## amorphous InGaZnO4 quenched at 3 K/ps, Ga atom (neighbours O at 1.81, 1.88, 1.90 and 1.90 Å; nearest metal Ga at 3.08 Å; 2.2 Å from the defect) at interstitial H (charge 0; as H on metal; nearest metals Zn at 1.7 Å, Ga at 2.2 Å, Ga at 2.7 Å, In at 2.9 Å and Zn at 3.2 Å)
HSE06 on r2SCAN geometries results
remark: a learned potential made the glass; this method's Ga and In couplings were 30 to 70% too small in two measured radicals; the isotropic part lacks core polarization; this form is never the stable one in HSE06
isotropic hyperfine coupling a_iso of gallium-69: -72.5 MHz
smallest-magnitude ⁶⁹Ga A-tensor principal value: -69.5 MHz
⁶⁹Ga hyperfine coupling A_yy (intermediate-magnitude principal value): -73.5 MHz
⁶⁹Ga hyperfine tensor eigenvalue of greatest magnitude: -74.5 MHz

## amorphous indium-gallium oxide (1:5 In:Ga), Ga atom (neighbours O at 1.88, 1.92, 1.93, 1.96 and 2.04 Å; nearest metal Ga at 2.87 Å; 5.18 Å from the defect) at interstitial H (charge 0; as a hydroxyl; nearest metals Ga at 2.1 Å, Ga at 2.4 Å, In at 2.7 Å, Ga at 2.7 Å and Ga at 3.3 Å)
r2SCAN results
remark: not checked against measurements; a learned potential made the glass; this method's Ga and In couplings were 30 to 70% too small in two measured radicals; the isotropic part lacks core polarization; this form is never the stable one in HSE06
isotropic hyperfine coupling a_iso of gallium-69: 92.9 MHz
smallest-magnitude ⁶⁹Ga A-tensor principal value: 89.8 MHz
⁶⁹Ga hyperfine coupling A_yy (intermediate-magnitude principal value): 90.2 MHz
⁶⁹Ga hyperfine tensor eigenvalue of greatest magnitude: 98.7 MHz

## Ga2O3 in the amorphous state, Ga atom (neighbours O at 1.87, 1.90, 1.92, 1.93 and 2.25 Å; nearest metal Ga at 3.01 Å; 3.04 Å from the defect) at interstitial H (charge 0; as H on metal; nearest metals Ga at 1.8 Å, Ga at 2.5 Å, Ga at 2.5 Å, Ga at 2.8 Å and Ga at 3.0 Å)
HSE06 on r2SCAN geometries results
remark: a learned potential made the glass; this method's Ga and In couplings were 30 to 70% too small in two measured radicals; the isotropic part lacks core polarization; this form is never the stable one in HSE06
isotropic hyperfine coupling a_iso of gallium-69: -11.2 MHz
smallest-magnitude ⁶⁹Ga A-tensor principal value: -10.7 MHz
⁶⁹Ga hyperfine coupling A_yy (intermediate-magnitude principal value): -11.4 MHz
⁶⁹Ga hyperfine tensor eigenvalue of greatest magnitude: -11.5 MHz

## amorphous gallium-zinc oxide (1:1 Ga:Zn), Ga atom (neighbours O at 1.83, 1.83, 1.85 and 1.87 Å; nearest metal Ga at 2.77 Å; 4.59 Å from the defect) at an O vacancy (charge +1; the missing O was bonded to 2 Ga and 1 Zn; nearest metals Ga at 1.8 Å, Zn at 2.0 Å, Ga at 2.7 Å, Ga at 3.5 Å and Ga at 3.6 Å)
LAK on r2SCAN geometries results
remark: not checked against measurements; a learned potential made the glass; the isotropic part lacks core polarization; this form is never the stable one in HSE06
isotropic hyperfine coupling a_iso of gallium-69: 16.7 MHz
smallest-magnitude ⁶⁹Ga A-tensor principal value: 15.3 MHz
⁶⁹Ga hyperfine coupling A_yy (intermediate-magnitude principal value): 15.8 MHz
⁶⁹Ga hyperfine tensor eigenvalue of greatest magnitude: 18.9 MHz

## amorphous Ga-Zn oxide (Ga:Zn = 5:1), Ga atom (neighbours O at 1.90, 1.91 and 1.94 Å; H at 1.88 Å; nearest metal Zn at 2.77 Å; 1.88 Å from the defect) with the most spin in its sphere at an O vacancy holding one H (charge 0; as H on metal; the missing O was bonded to 3 Ga; nearest metals Ga at 1.8 Å, Ga at 1.9 Å, Ga at 2.8 Å, Ga at 2.9 Å and Zn at 3.4 Å)
r2SCAN results
remark: not checked against measurements; a learned potential made the glass; the structure isn't a minimum in HSE06; this method's Ga and In couplings were 30 to 70% too small in two measured radicals; the isotropic part lacks core polarization; this form is never the stable one in HSE06
isotropic hyperfine coupling a_iso of gallium-69: 1846 MHz
smallest-magnitude ⁶⁹Ga A-tensor principal value: 1791 MHz
⁶⁹Ga hyperfine coupling A_yy (intermediate-magnitude principal value): 1796 MHz
⁶⁹Ga hyperfine tensor eigenvalue of greatest magnitude: 1952 MHz

## amorphous In-Ga-Zn oxide (In:Ga:Zn = 1:4:1), Ga atom (neighbours O at 1.84, 1.85, 1.88 and 1.89 Å; nearest metal Ga at 3.14 Å; 4.55 Å from the defect) at an O vacancy (charge +1; the missing O was bonded to 1 In and 1 Ga; nearest metals Ga at 1.9 Å, In at 1.9 Å, Ga at 2.7 Å, Zn at 3.0 Å and Ga at 3.6 Å)
r2SCAN results
remark: not checked against measurements; a learned potential made the glass; this method's Ga and In couplings were 30 to 70% too small in two measured radicals; the isotropic part lacks core polarization; this form is never the stable one in HSE06
isotropic hyperfine coupling a_iso of gallium-69: 45.4 MHz
smallest-magnitude ⁶⁹Ga A-tensor principal value: 43.3 MHz
⁶⁹Ga hyperfine coupling A_yy (intermediate-magnitude principal value): 43.5 MHz
⁶⁹Ga hyperfine tensor eigenvalue of greatest magnitude: 49.5 MHz

## amorphous gallium-zinc oxide (2:1 Ga:Zn), Ga atom (neighbours O at 1.82, 1.84 and 1.85 Å; nearest metal Ga at 2.75 Å; 1.92 Å from the defect) with the most spin in its sphere at an O vacancy holding one H (charge 0; as H on metal; the missing O was bonded to 3 Ga; nearest metals Ga at 1.6 Å, Ga at 1.9 Å, Ga at 2.1 Å, Ga at 3.6 Å and Ga at 3.6 Å)
HSE06 on r2SCAN geometries results
remark: not checked against measurements; a learned potential made the glass; this method's Ga and In couplings were 30 to 70% too small in two measured radicals; the isotropic part lacks core polarization; this form is never the stable one in HSE06
isotropic hyperfine coupling a_iso of gallium-69: 1332 MHz
smallest-magnitude ⁶⁹Ga A-tensor principal value: 1269 MHz
⁶⁹Ga hyperfine coupling A_yy (intermediate-magnitude principal value): 1270 MHz
⁶⁹Ga hyperfine tensor eigenvalue of greatest magnitude: 1457 MHz